Compound & System & Functional & Remark & Result \\
\hline
reaction Rh(acac)(cod)* → Rh(CH3C(O)CHC(CH2)O)(cod)* + H* on Rh(111) precovered with 7.6 O per nm² & 1.57 nm² cell, acac: acetylacetonate, cod: 1,5-cyclooctadiene & RPBE//rev-vdW-DF2 & the layer rearranges into a higher form than its reference, and a lower one may exist; the layer has a lower arrangement that the search missed; the search may have missed a lower arrangement of the layer; the reactant is unbound in this method, so this means little & activation energy from the adsorbed reactant 1.66 eV \\
encounter complex for gas-phase conversion of WH2Br3 and BH3 into WH3Br2 and BH2Br by ligand exchange & doublet & PBE0-D3(BJ)//ωB97X-D3(BJ) & not checked against measurements; strong spin-orbit coupling is left out & ΔH_298 with respect to the isolated reactants -137.0 kJ/mol \\
sapphire (Al2O3) & F dopant on an O site next to a La dopant on an Al site, charge 0, spin 1/2, about C1 symmetry, nucleus: Al with 5 O at 1.78 to 2.07 Å, 2.79 Å from the atom with the most spin & PBEsol on HSE06 geometries & this charge is never the stable one & spin density integrated over the atom's Voronoi cell 0.049 electrons \\
gas-phase ion-pair formation e⁻ + Zr(NCO)(NMe2)3 → Zr(NCO)(NMe2)2⁻ + NMe2⁺ (rearranged) + e⁻ & - & r²SCAN-D4//ωB97X-D3(BJ) & not checked against measurements & minimum energy thermochemically required for the reaction at 0 K 9.28 eV \\
AlN & Zr dopant on an Al site next to a Zr dopant on an Al site, charge +1, spin 1/2, about Cs symmetry, nucleus: Al with 4 N at 1.85 to 1.90 Å, 3.25 Å from the atom with the most spin & PBEsol on HSE06 geometries & the isotropic part lacks core polarization & ²⁷Al isotropic hyperfine coupling constant 11.3 MHz; ²⁷Al dipolar hyperfine coupling b (A_∥ = a_iso + 2b) 0.92 MHz \\
Ti(CH3)Cp2 adsorbed on Si-terminated TiSi(210) (axes b < c < a) & - & rev-vdW-DF2 & this method missed its lab check & formation energy with Ti(s), CH4(g) and H2(g) as reference states 9.43 eV \\
hydrolysis of the Si–Ge bond in the SiGe cluster model Si(OH)F2-GeH3 by H2O in aqueous solution & 3 further explicit waters, in pure water, associative path & ωB97M-V/C-PCM//B3LYP-D4 & this method missed its lab check; in ωB97M-V/SMD it lies below a neighboring minimum, so is no barrier from that side & G_rel of the 3rd TS (2 H transfers, T = 25 °C, separated reactants as reference) 58.9 kJ/mol \\
amorphous Ta4N with one added La atom & relaxed from the largest voids, mean over sites & r²SCAN & this method missed its lab check; a learned potential made the glass; single hops understate the barrier to diffusion & lowest barrier for a single hop 3.30 eV; solution energy at the saddle point of the lowest-barrier hop, relative to bulk La 5.37 eV \\
Ga-Zn-O in the amorphous phase (Ga:Zn at. ratio 2:1) & Ga atom (bonded to 4 O; 3.69 Å from the defect) at an O vacancy holding one H (charge +1; as H on metal; the missing O was bonded to 2 Ga and 1 Zn; nearest metals Ga at 1.7 Å, Zn at 3.0 Å, Ga at 3.0 Å, Ga at 3.2 Å and Ga at 3.5 Å) & HSE06 on r²SCAN geometries & such values missed their lab check; a learned potential made the glass; includes a lasting rearrangement of the glass & C_Q(⁷¹Ga) -15.8 MHz \\
Si dangling bond with two Si back bonds and one O back bond near the Si(001)/HfSiO4 interface after H addition & 0.6 Å into the Si from interface 2, the lower (001) face of Si against HfSiO4 & HSE & one site in one model; a lower structure may be missing; this method missed its lab check & reaction energy ΔE for passivation with a reservoir of H2 molecules (Fermi level in the middle of the silicon band gap, negative when exothermic) -1.23 eV \\
Ga in place of one Si atom 4.5 Å below the Mo/Si-terminated tetragonal MoSi2(110) surface & - & rev-vdW-DF2 & this method missed its lab check on pure metals & reaction energy of Ga-for-Si substitution by GaH3 gas, with 3/2 H2(g) and solid Si as by-products -0.87 eV \\
In-Ga-O in the amorphous phase (In:Ga at. ratio 1:1) & O atom (bonded to 3 Ga; 2.35 Å from the defect) at an O vacancy holding two H (charge 0; as two H on metals; the missing O was bonded to 2 In and 2 Ga; nearest metals Ga at 2.2 Å, Ga at 2.2 Å, In at 2.3 Å, In at 2.8 Å and In at 3.4 Å) & LAK on r²SCAN geometries & such values missed their lab check; a learned potential made the glass & NQCC C_Q for ¹⁷O 5.64 MHz \\